Calculated properties

| Formula | Space group | Method | Result |
|---|---|---|---|
| AgHf(BO3)2 | C2/c, No. 15 | r2SCAN meta-GGA | mean Bader basin volume (Ag) 16.1 Å³; mean Bader basin volume (Hf) 9.7 Å³; mean Bader basin volume (B) 1.6 Å³; mean Bader basin volume (O) 13.4 Å³ |
| SrScSi4N7 | P63mc, No. 186 | r2SCAN meta-GGA | mean Bader basin volume (Sr) 16.5 Å³; mean Bader basin volume (Sc) 8.5 Å³; mean Bader basin volume (Si) 3.3 Å³; mean Bader basin volume (N) 15.2 Å³ |